Computed values

- W$_3$B$_2$ (P4/mbm, no. 127): RPBE (remark: −1.78 eV on another face) RPBE-calculated adsorption energy E$_{ads}$ for OH -0.999 eV
- Li2Sm2Zn15 (R-3m), (0001) surface: RPBE (remark: relaxed again to a volume 8% larger than its try's) RPBE-calculated adsorption energy E$_{ads}$ for OH -0.88 eV
- paramelaconite (Cu$_4$O$_3$), (112) facet: RPBE (remark: relaxed again to a volume 9% larger than its try's) RPBE-calculated adsorption energy E$_{ads}$ for OH 0.10 eV, RPBE adsorption energy of O relative to that of OH 1.78 eV
- In$_3$AsSe$_2$ (Immm, no. 71), (010) facet: RPBE RPBE-calculated adsorption energy E$_{ads}$ for OH 0.69 eV
- Au$_2$CdSn (P2$_1$/m, no. 11), (10-1) facet, slab: large: RPBE RPBE-calculated adsorption energy E$_{ads}$ for OH 0.33 eV, RPBE-calculated adsorption energy E$_{ads}$ for OOH 3.66 eV, OH adsorption energy minus OOH adsorption energy using the RPBE functional -3.327 eV
- Zr$_7$N$_8$ (P-1, no. 2): RPBE RPBE-calculated adsorption energy E$_{ads}$ for OH -1.18 eV, RPBE-calculated adsorption energy E$_{ads}$ for CO -0.66 eV, OH adsorption energy minus CO adsorption energy using the RPBE functional -0.52 eV
- Ta$_2$Co (I4/mcm, no. 140), (211) facet: RPBE RPBE-calculated adsorption energy E$_{ads}$ for OH -1.40 eV
- ZrHg3 (Pm-3m): RPBE (remark: −1.46 eV on another face) RPBE-calculated adsorption energy E$_{ads}$ for OH -1.17 eV